Ti2MnNiPt2Ga2 in P-4m2 was studied in r2SCAN, where its average Bader charge of Ti equals 1.43 e, its average Bader charge of Mn equals 0.35 e, its average Bader charge of Ni equals -0.32 e, its average Bader charge of Pt equals -1.53 e and its average Bader charge of Ga equals 0.08 e.